Calculated properties

SrH2SnO2BrCl (Cm, No. 8) by GW (G₀W₀@PBEsol) → calculated band gap 4.3 eV
PbCdBr2I2 (C2/m), +1.12% shear strain between [010] and [001] by GW (G₀W₀@HSE06) → calculated band gap 4.2 eV
In2GaAlSe4 (C2) by GW (G₀W₀@HSE06) → calculated band gap 2.2 eV
NS2O (P-1, No. 2), at 4 gigapascals by LDA → calculated band gap 1.5 eV
SmTlSe2 (R-3m, No. 166) by HSE06 → calculated band gap 0.0 eV
Ra2LaMoO6 (Fm-3m, No. 225), (001) biaxial strain, ε = -1.5% by r²SCAN → calculated band gap 0.0 eV
zinc-blende AlAs (F-43m), +0.75% biaxial strain in the (001) plane by LDA → calculated band gap 1.2 eV [experimental value: unstrained AlAs (F-43m): band gap = 2.17 eV (300 K)]
KLi2As (R3m), on the lattice of KLi2P by LDA (remark: doubtful: the gap is so narrow that the bands may be crossed or inverted) → calculated band gap 0.1 eV
La4Ag3Zn (P4/mmm, No. 123), at 8 gigapascals by HSE06 → calculated band gap 0.0 eV
In5Ga2Sb3As4 (R3m, No. 160), ε_[0001] = -2.4%, uniaxial by HSE06 → calculated band gap 0.0 eV
Ga2AlP3 (P3m1, No. 156), (0001) biaxial strain, ε = -1% by HSE06 → calculated band gap 2.2 eV
Al6P5As (P-4m2, No. 115), ε_[001] = +0.8%, uniaxial by r²SCAN → calculated band gap 1.7 eV
RbLi2BN2 (I4/mmm, No. 139), at the lattice parameters of KLi2BN2 by r²SCAN → calculated band gap 4.0 eV
Fe5Ga (C2/m, No. 12), ε_[010] = +1.6%, uniaxial by HSE06 → calculated band gap 0.0 eV
WSnS2Te2 (C2, No. 5) by r²SCAN → calculated band gap 1.3 eV
Sr2AgAl (Fm-3m, No. 225), at the lattice parameters of Sr2AgZn by HSEsol → calculated band gap 0.0 eV